ordered Hf0.5Zr0.5O2 (space group Pc, monoclinic), Ga–H complex (Ga_Hf–H_i), an ordered alloy, in its lowest form at each charge | r²SCAN (remark: not checked against measurements) | defect relaxation volume in charge state -2 at E_F = E_VBM: 3.4 Å^3 | charge-state -2 relaxation volume, Fermi level pinned to the conduction band edge: -0.7 Å^3 | dΔE_f/dε for (001) in-plane biaxial strain (positive in tension), q = -2, ε_F = 0 at the VBM: -47 meV/% | strain derivative of the defect formation energy under uniaxial tension along [100], charge state -2, Fermi level at the VBM: 33 meV/%
rutile SnO2 (space group P42/mnm), Ta on Sn's site next to Zn on Sn's site, in its lowest form at each charge | DD-r²SCAN (remark: not checked against measurements) | defect relaxation volume in charge state -1 at E_F = E_VBM: -0.1 Å^3 | charge-state -1 relaxation volume, Fermi level pinned to the conduction band edge: -8.7 Å^3 | dΔE_f/dε for (001) in-plane biaxial strain (positive in tension), q = -1, ε_F = 0 at the VBM: -25 meV/% | strain derivative of the defect formation energy under uniaxial tension along [100], charge state -1, Fermi level at the VBM: -5 meV/%
zinc-blende AlAs (space group F-43m), Si on Al's site next to a vacancy of As, in its lowest form at each charge | DD-r²SCAN (remark: the pair may not be bound; not checked against measurements) | defect relaxation volume in charge state +2 at E_F = E_VBM: -0.6 Å^3 | charge-state +2 relaxation volume, Fermi level pinned to the conduction band edge: -6.4 Å^3 | dΔE_f/dε for (001) in-plane biaxial strain (positive in tension), q = +2, ε_F = 0 at the VBM: 3 meV/% | strain sensitivity of the defect formation energy under [110] uniaxial tensile stress, signed minimum over orientations (q = +2, Fermi level at VBM): 0 meV/% | maximum strain derivative of the defect formation energy over orientations, uniaxial tension along [110], charge state +2, Fermi level at the VBM: 3 meV/%
wurtzite aluminium nitride, Sc–Y complex (Sc_Al–Y_Al), in its lowest form at each charge | r²SCAN (remark: not checked against measurements) | defect relaxation volume in charge state -1 at E_F = E_VBM: 22.2 Å^3 | charge-state -1 relaxation volume, Fermi level pinned to the conduction band edge: 15.5 Å^3 | dΔE_f/dε for (001) in-plane biaxial strain (positive in tension), q = -1, ε_F = 0 at the VBM: -573 meV/% | strain sensitivity of the defect formation energy under [100] uniaxial tensile stress, signed minimum over orientations (q = -1, Fermi level at VBM): -221 meV/% | maximum strain derivative of the defect formation energy over orientations, uniaxial tension along [100], charge state -1, Fermi level at the VBM: -190 meV/%
α-aluminium oxide (space group R-3c, rhombohedral), Zn–Cu complex (Zn_Al–Cu_i), in its lowest form at each charge | r²SCAN (remark: not checked against measurements) | defect relaxation volume in charge state +1 at E_F = E_VBM: 15.2 Å^3 | charge-state +1 relaxation volume, Fermi level pinned to the conduction band edge: 23.2 Å^3
wurtzite gallium(III) nitride (space group P6_3mc, hexagonal), Fe–S complex (Fe_Ga–S_N), in its lowest form at each charge | r²SCAN (remark: not checked against measurements) | defect relaxation volume in charge state +1 at E_F = E_VBM: 13.3 Å^3 | charge-state +1 relaxation volume, Fermi level pinned to the conduction band edge: 19.0 Å^3 | dΔE_f/dε for (001) in-plane biaxial strain (positive in tension), q = +1, ε_F = 0 at the VBM: -301 meV/% | strain derivative of the defect formation energy under uniaxial tension along [100], charge state +1, Fermi level at the VBM: -102 meV/%
C (space group Fd-3m), Sn on C's site next to interstitial C, in its lowest form at each charge | DD-r²SCAN (remark: depends on the cell's size) | defect relaxation volume in charge state +1 at E_F = E_VBM: 26.4 Å^3 | charge-state +1 relaxation volume, Fermi level pinned to the conduction band edge: 27.2 Å^3 | min. slope of formation energy vs. (001) biaxial tensile strain across orientational variants of the defect, q = +1, E_F = VBM: -1539 meV/% | biaxial strain coefficient of the defect formation energy ((001) plane, tensile positive), highest value over all orientations, charge state +1, Fermi energy at the valence-band edge: -1054 meV/% | strain sensitivity of the defect formation energy under [110] uniaxial tensile stress, signed minimum over orientations (q = +1, Fermi level at VBM): -889 meV/% | maximum strain derivative of the defect formation energy over orientations, uniaxial tension along [110], charge state +1, Fermi level at the VBM: -500 meV/%
α-quartz GeO2 (space group P3121), interstitial Fe, in the lowest form on its migration path | GGA-PBEsol (remark: not checked against measurements) | defect relaxation volume in charge state +3 at E_F = E_VBM: -5.3 Å^3 | charge-state +3 relaxation volume, Fermi level pinned to the conduction band edge: 9.6 Å^3
α-quartz SiO2 (space group P3221), Zr on Si's site next to interstitial H, in its lowest form at each charge | HSE (remark: not checked against measurements) | defect relaxation volume in charge state +1 at E_F = E_VBM: 19.4 Å^3 | charge-state +1 relaxation volume, Fermi level pinned to the conduction band edge: 36.2 Å^3 | dΔE_f/dε for (001) in-plane biaxial strain (positive in tension), q = +1, ε_F = 0 at the VBM: -70 meV/% | strain sensitivity of the defect formation energy under [100] uniaxial tensile stress, signed minimum over orientations (q = +1, Fermi level at VBM): -73 meV/% | maximum strain derivative of the defect formation energy over orientations, uniaxial tension along [100], charge state +1, Fermi level at the VBM: 14 meV/%
hexagonal lanthanum(III) oxide, Hf–vacancy complex (Hf_La–Vac_La), in its lowest form at each charge | r²SCAN (remark: not checked against measurements) | defect relaxation volume in charge state -3 at E_F = E_VBM: 3.6 Å^3 | charge-state -3 relaxation volume, Fermi level pinned to the conduction band edge: 2.7 Å^3
diamond cubic elemental silicon (space group Fd-3m, cubic), Au–H complex (Au_Si–H_i), in its lowest form at each charge | HSE | defect relaxation volume in charge state +1 at E_F = E_VBM: 6.7 Å^3 | charge-state +1 relaxation volume, Fermi level pinned to the conduction band edge: 3.8 Å^3 | min. slope of formation energy vs. (001) biaxial tensile strain across orientational variants of the defect, q = +1, E_F = VBM: -183 meV/% | biaxial strain coefficient of the defect formation energy ((001) plane, tensile positive), highest value over all orientations, charge state +1, Fermi energy at the valence-band edge: 15 meV/% | strain sensitivity of the defect formation energy under [110] uniaxial tensile stress, signed minimum over orientations (q = +1, Fermi level at VBM): -126 meV/% | maximum strain derivative of the defect formation energy over orientations, uniaxial tension along [110], charge state +1, Fermi level at the VBM: 21 meV/%
W (space group Im-3m), Ni on W's site next to a vacancy of W, in the lowest form on its migration path | r²SCAN (remark: the same calculation in PBEsol missed its lab check) | trace of the relaxation volume tensor: -9.6 Å^3
4H-SiC (space group P63mc), P on Si's site next to S on C's site, in its lowest form at each charge | r²SCAN (remark: the pair may not be bound; not checked against measurements) | defect relaxation volume in charge state +2 at E_F = E_VBM: 9.2 Å^3 | charge-state +2 relaxation volume, Fermi level pinned to the conduction band edge: 9.9 Å^3 | dΔE_f/dε for (001) in-plane biaxial strain (positive in tension), q = +2, ε_F = 0 at the VBM: -329 meV/% | strain sensitivity of the defect formation energy under [100] uniaxial tensile stress, signed minimum over orientations (q = +2, Fermi level at VBM): -148 meV/% | maximum strain derivative of the defect formation energy over orientations, uniaxial tension along [100], charge state +2, Fermi level at the VBM: -100 meV/%
periclase (magnesia), Li–Li complex (Li_Mg–Li_Mg), in its lowest form at each charge | r²SCAN (remark: the pair may not be bound; not checked against measurements) | defect relaxation volume in charge state -2 at E_F = E_VBM: 2.0 Å^3 | charge-state -2 relaxation volume, Fermi level pinned to the conduction band edge: -17.6 Å^3 | min. slope of formation energy vs. (001) biaxial tensile strain across orientational variants of the defect, q = -2, E_F = VBM: -33 meV/% | biaxial strain coefficient of the defect formation energy ((001) plane, tensile positive), highest value over all orientations, charge state -2, Fermi energy at the valence-band edge: -27 meV/% | strain sensitivity of the defect formation energy under [110] uniaxial tensile stress, signed minimum over orientations (q = -2, Fermi level at VBM): -15 meV/% | maximum strain derivative of the defect formation energy over orientations, uniaxial tension along [110], charge state -2, Fermi level at the VBM: -13 meV/%
diamond-cubic germanium, As–As complex (As_Ge–As_Ge), in its lowest form at each charge | DD-r²SCAN (remark: the pair may not be bound) | defect relaxation volume in charge state +2 at E_F = E_VBM: 6.9 Å^3 | charge-state +2 relaxation volume, Fermi level pinned to the conduction band edge: 22.4 Å^3 | dΔE_f/dε for (001) in-plane biaxial strain (positive in tension), q = +2, ε_F = 0 at the VBM: -41 meV/% | strain derivative of the defect formation energy under uniaxial tension along [110], charge state +2, Fermi level at the VBM: -20 meV/%
cubic Y2O3 (space group Ia-3), Ca on Y's site next to Hf on Y's site, in its lowest form at each charge | HSE (remark: not checked against measurements) | defect relaxation volume in charge state +1 at E_F = E_VBM: -4.4 Å^3 | charge-state +1 relaxation volume, Fermi level pinned to the conduction band edge: 0.2 Å^3
zinc blende gallium(III) arsenide (space group F-43m, cubic), Mg–vacancy complex (Mg_Ga–Vac_As), in its lowest form at each charge | HSE | relaxation volume in charge state 0: -8.1 Å^3 | minimum dE_f/dε over defect orientations for biaxial tensile strain in the (001) plane, charge state 0: 40 meV/% | upper bound over defect orientations of the formation energy change per unit tensile biaxial strain in the (001) plane, defect charge 0: 45 meV/% | minimum ∂E_form/∂ε over orientations, uniaxial tension along [110] with lateral relaxation, charge state 0: -8 meV/% | strain derivative of the defect formation energy for uniaxial stress along [110] (tensile strain positive), charge state 0, maximum over defect orientations: 53 meV/%
rhombohedral perovskite lanthanum aluminum oxide, Mg–H complex (Mg_Al–H_i), in its lowest form at each charge | HSEsol (remark: rough, as the host's stress is far from linear; not checked against measurements) | relaxation volume in charge state 0: 9.5 Å^3 | slope of the defect formation energy versus biaxial strain in the (001) plane (tensile positive) for charge state 0: -229 meV/% | minimum ∂E_form/∂ε over orientations, uniaxial tension along [100] with lateral relaxation, charge state 0: -82 meV/% | strain derivative of the defect formation energy for uniaxial stress along [100] (tensile strain positive), charge state 0, maximum over defect orientations: 30 meV/%
monoclinic HfO2 (space group P21/c), Sc on Hf's site next to W on Hf's site, in its lowest form at each charge | r²SCAN (remark: not checked against measurements) | defect relaxation volume in charge state +1 at E_F = E_VBM: -5.9 Å^3 | charge-state +1 relaxation volume, Fermi level pinned to the conduction band edge: -5.1 Å^3 | dΔE_f/dε for (001) in-plane biaxial strain (positive in tension), q = +1, ε_F = 0 at the VBM: 115 meV/% | strain derivative of the defect formation energy under uniaxial tension along [100], charge state +1, Fermi level at the VBM: 64 meV/%
zircon-type ZrSiO4, La–H complex (La_Zr–H_i), in its lowest form at each charge | HSE (remark: not checked against measurements) | relaxation volume in charge state 0: 19.2 Å^3 | slope of the defect formation energy versus biaxial strain in the (001) plane (tensile positive) for charge state 0: -379 meV/% | minimum ∂E_form/∂ε over orientations, uniaxial tension along [100] with lateral relaxation, charge state 0: -217 meV/% | strain derivative of the defect formation energy for uniaxial stress along [100] (tensile strain positive), charge state 0, maximum over defect orientations: -145 meV/%
β-gallia (space group C2/m, monoclinic), Ti–vacancy complex (Ti_Ga–Vac_Ga), in its lowest form at each charge | HSE (remark: the spin is unsure; not checked against measurements) | defect relaxation volume in charge state +1 at E_F = E_VBM: 0.4 Å^3 | charge-state +1 relaxation volume, Fermi level pinned to the conduction band edge: 7.9 Å^3
niobium metal (space group Im-3m, cubic), migration of the B interstitial, at the highest saddle for diffusion in three dimensions, B next to 4 Nb | r²SCAN (remark: rough, from a coarse k-mesh) | trace of the relaxation volume tensor: 11.2 Å^3
wurtzite zinc(II) oxide, Cu–N complex (Cu_Zn–N_O), in its lowest form at each charge | HSE (remark: not checked against measurements) | defect relaxation volume in charge state +2 at E_F = E_VBM: 18.5 Å^3 | charge-state +2 relaxation volume, Fermi level pinned to the conduction band edge: 23.7 Å^3 | dΔE_f/dε for (001) in-plane biaxial strain (positive in tension), q = +2, ε_F = 0 at the VBM: -303 meV/% | strain sensitivity of the defect formation energy under [100] uniaxial tensile stress, signed minimum over orientations (q = +2, Fermi level at VBM): -92 meV/% | maximum strain derivative of the defect formation energy over orientations, uniaxial tension along [100], charge state +2, Fermi level at the VBM: -71 meV/%
pentatitanium trisilicide (space group P6_3/mcm, hexagonal), C–vacancy complex (C_i–Vac_Ti), vacancy on the 6g Ti site | r²SCAN (remark: probably only metastable against splitting into two defects) | Ω_rel (supercell size: 192 sites): 0.3 Å^3 | nearest defect atom–Ti distance: 2.11 Å | distance from the C defect atom to the center of the vacant site: 2.37 Å
AlIr (space group Pm-3m, cubic), He in an interstitial position, most stable site, He next to 1 Al | r²SCAN (remark: the real crystal is probably full of vacancies, unlike this ideal one; rough, from a coarse k-mesh) | trace of the relaxation volume tensor: 9.5 Å^3
indium(III) phosphide (space group F-43m, cubic), Fe substituting for In at the (111) coherent twin boundary, a rotation twin, charge 0 | r²SCAN (VASP) | V_rel (far from the fault): -14.9 Å^3
monoclinic zirconium oxide (space group P2_1/c, monoclinic), Cl–Mg complex (Cl_O–Mg_Zr), in its lowest form at each charge | r²SCAN (remark: not checked against measurements) | defect relaxation volume in charge state -1 at E_F = E_VBM: 7.8 Å^3 | charge-state -1 relaxation volume, Fermi level pinned to the conduction band edge: 7.7 Å^3 | dΔE_f/dε for (001) in-plane biaxial strain (positive in tension), q = -1, ε_F = 0 at the VBM: -136 meV/% | strain derivative of the defect formation energy under uniaxial tension along [100], charge state -1, Fermi level at the VBM: -73 meV/%
bixbyite indium sesquioxide (space group Ia-3, cubic), Mo–F complex (Mo_In–F_i), in its lowest form at each charge | HSE (remark: not checked against measurements) | relaxation volume in charge state 0: 1.4 Å^3
tantalum metal (space group P4_2/mnm, tetragonal), migration of the He interstitial, at the highest saddle for diffusion in three dimensions, He next to 3 Ta | r²SCAN (remark: rough, from a coarse k-mesh) | trace of the relaxation volume tensor: 6.6 Å^3
cubic boron monoarsenide (space group F-43m, cubic), Si–vacancy complex (Si_As–Vac_B), in its lowest form at each charge | HSE (remark: not checked against measurements) | relaxation volume in charge state 0: -1.9 Å^3 | slope of the defect formation energy versus biaxial strain in the (001) plane (tensile positive) for charge state 0: 26 meV/% | minimum ∂E_form/∂ε over orientations, uniaxial tension along [110] with lateral relaxation, charge state 0: -5 meV/% | strain derivative of the defect formation energy for uniaxial stress along [110] (tensile strain positive), charge state 0, maximum over defect orientations: 30 meV/%
sinoite (disilicon dinitride oxide), oxygen–silicon divacancy (Vac_O–Vac_Si), in its lowest form at each charge | DD-r²SCAN (remark: not checked against measurements) | defect relaxation volume in charge state -2 at E_F = E_VBM: 10.9 Å^3 | charge-state -2 relaxation volume, Fermi level pinned to the conduction band edge: -9.3 Å^3 | dΔE_f/dε for (001) in-plane biaxial strain (positive in tension), q = -2, ε_F = 0 at the VBM: -125 meV/% | strain derivative of the defect formation energy under uniaxial tension along [100], charge state -2, Fermi level at the VBM: -2 meV/%